First-principles data

- amorphous In-Ga-Zn-O (In:Ga:Zn = 2:2:1), O atom (bonded to 1 In and 2 Ga at 1.82 to 2.12 Å), defect-free, quenched sample 5: HSE06 on r²SCAN geometries (remark: such values missed their lab check; a learned potential made the glass) oxygen-17 quadrupolar coupling C_Q 4.66 MHz